Simulation summary

* PbSi8C in R3m: PBEsol (remark: without LO-TO splitting) highest zone-center phonon frequency 713 cm-1
* Zn2Cd3Se3STe in Cm, -1% [010] uniaxial strain: HSE06 (remark: without LO-TO splitting) highest zone-center phonon frequency 295 cm-1